CH2C(O)CHC(CH2)O adsorbed on Ni/Si-terminated NiSi(010) (axes b < a < c) by RPBE//rev-vdW-DF2 (remark: the same calculation in rev-vdW-DF2 missed its lab check) => energy of formation from CH4(g), H2O(g) and H2(g) 5.85 eV
Ir(acac)2 on Ir(111), acac: acetylacetonate by RPBE//rev-vdW-DF2 (remark: the same calculation in rev-vdW-DF2 missed its lab check) => formation energy (reference phases: Ir(s), CH4(g), H2O(g), H2(g)) 14.65 eV
N on O's site in amorphous InGaZnO4, at an O site originally bonded to Ga at 1.92 Å, Zn at 1.94 Å, Zn at 1.99 Å, Zn at 2.06 Å, Fermi level at the conduction band minimum, against ½N2 and ½O2 by HSE06 (remark: a learned potential made the glass; not checked against measurements, and a related check on crystals missed; one site in one model) => E^f (q = +1) 5.98 eV, E^f (q = -1) 3.57 eV
Sc(CH3C(CH2)CH3)Br2 adsorbed on Al3Sc(111) terminated by both Al and Sc atoms by optB88-vdW//rev-vdW-DF2 (remark: the same calculation in rev-vdW-DF2 missed its lab check) => formation energy (reference phases: Sc(s), HBr(g), CH4(g), H2(g)) -3.10 eV
atomic C adsorbed on Co/Si-terminated CoSi2(110) by optB88-vdW//rev-vdW-DF2 (remark: the same calculation in rev-vdW-DF2 missed its lab check) => formation energy referenced to gas-phase CH4 and H2 2.21 eV
MoO(OH) adsorbed on Si-terminated tetragonal MoSi2(112) by optB88-vdW//rev-vdW-DF2 (remark: the same calculation in rev-vdW-DF2 missed its lab check; some starts fell apart, so it may be short-lived) => formation energy relative to Mo(s), H2O(g) and H2(g) -1.83 eV
CH3C(C)CHC(CH)CH3 adsorbate on Ru(10-15) by r2SCAN+rVV10//rev-vdW-DF2 (remark: the same calculation in rev-vdW-DF2 missed its lab check) => formation energy referenced to gas-phase CH4 and H2 4.77 eV
substitutional fluorine impurity (F_O) in amorphous In-Ga-Zn-O of composition In:Ga:Zn = 3:1:1, at an O site originally bonded to In at 2.10 Å, In at 2.18 Å, In at 2.23 Å, In at 2.40 Å, Fermi level at the conduction band minimum, against ½F2 and ½O2 by r2SCAN (remark: a learned potential made the glass; not checked against measurements; one site in one model; in a larger cell the conduction band may take its electrons) => E^f (q = -1) 1.68 eV
CH2NH2 adsorbate on Mo(110) by rev-vdW-DF2 (remark: this method missed its lab check) => energy of formation from CH4(g), NH3(g) and H2(g) -0.10 eV
cyclo[SiSiSi] adsorbed on Rh(211) by rev-vdW-DF2 (remark: this method missed its lab check; an adsorbate's atoms are at most weakly bonded to each other; some starts fell apart, so it may be short-lived) => formation energy referenced to gas-phase SiH4 and H2 -3.34 eV
Ru(CH3CH(CH2)CH3)Cl3(ads) on RuAl(100) (Al termination) by rev-vdW-DF2 (remark: this method missed its lab check) => formation energy (reference phases: Ru(s), CH4(g), HCl(g), H2(g)) -1.70 eV
interstitial oxygen in amorphous indium gallium zinc oxide (In:Ga:Zn = 4:2:3), at a site where it rests at charge 0 as a peroxide ion, with O bonded to Ga at 1.92 Å, Zn at 2.08 Å, and O bonded to Zn at 1.94 Å, Zn at 1.99 Å, Fermi level at the conduction band minimum, against ½O2 by HISS (remark: a learned potential made the glass; not checked against measurements, and a related check on crystals missed; one site in one model) => E^f (q = 0) 1.05 eV, E^f (q = -2) -1.45 eV